With PBEsol, we obtain for cubic ordered NiSi1.5Ge0.5 (Pn-3m, No. 224) a formation energy of -0.37 eV/atom.